Computed values

At the r²SCAN level, thorium rhodium arsenide (ThRh5As2) (Immm) shows a shear modulus μ of 83 GPa and an E of 217 GPa.
According to r²SCAN, magnesium diselenite (Pbcn) has a shear modulus μ of 38 GPa and an E of 96 GPa.